First-principles data

hexagonal Ti₃CdB₄ (space group P-6m2, no. 187)
functional: r2SCAN meta-GGA
net magnetization: 0.00 Bohr magnetons per atom

hexagonal LaCoNiIr₃ (space group P-6m2, no. 187)
functional: r2SCAN meta-GGA
remark: the magnetic order is undecided
net magnetization: 0.00 Bohr magnetons per atom

monoclinic FeHfZrS₅ (space group C2/m, no. 12)
functional: HSE06+D3
net magnetization: 0.00 Bohr magnetons per atom

cubic La₂MgIn (space group F-43m, no. 216)
functional: r2SCAN meta-GGA
net magnetization: 0.00 Bohr magnetons per atom

orthorhombic SrFe₂O₅ (space group Pbam, no. 55)
functional: r2SCAN+U
net magnetization: 0.00 Bohr magnetons per atom

monoclinic YAu₃O₆ (space group P2/m, no. 10)
functional: r2SCAN meta-GGA
net magnetization: 0.00 Bohr magnetons per atom

orthorhombic CrGe₄ (space group Pmma, no. 51)
functional: r2SCAN meta-GGA
net magnetization: 0.00 Bohr magnetons per atom

orthorhombic Au₂SbSe₃ (space group Pbcm, no. 57)
functional: r2SCAN+rVV10
net magnetization: 0.00 Bohr magnetons per atom

NiMnTi2N4 (space group Pc)
functional: r2SCAN meta-GGA
net magnetization: 0.00 Bohr magnetons per atom

orthorhombic AuBO₂ (space group Pnma, no. 62)
functional: r2SCAN meta-GGA
net magnetization: 0.00 Bohr magnetons per atom

CoNi6Zn (space group Fm-3m)
functional: DFT (PBEsol)
net magnetization: 0.57 Bohr magnetons per atom

CrBi3As (space group P3)
functional: r2SCAN+rVV10
remark: the magnetic order is undecided
net magnetization: 0.09 Bohr magnetons per atom

monoclinic Cu₃As₂ (space group P2/m, no. 10)
functional: r2SCAN+rVV10
net magnetization: 0.00 Bohr magnetons per atom

tetragonal CuBeTiPN₄ (space group I-4, no. 82)
functional: r2SCAN meta-GGA
net magnetization: 0.00 Bohr magnetons per atom

orthorhombic CaTiNb₂N₅ (space group Cmcm, no. 63)
functional: r2SCAN meta-GGA
net magnetization: 0.00 Bohr magnetons per atom

monoclinic In₃SbS₄ (space group P2₁/m, no. 11)
functional: r2SCAN meta-GGA
net magnetization: 0.00 Bohr magnetons per atom